Computed values

SF6 on an otherwise clean Mo(110) surface, intact molecule, surface coverage 0.89 nm^-2; r2SCAN+rVV10 (remark: at best metastable, as a reacted form is lower in r2SCAN+rVV10); shortest nonbonded distance from F of the adsorbed species to Mo of the substrate surface: 3.14 Å; largest change in S-F bond length on adsorption: 0.012 Å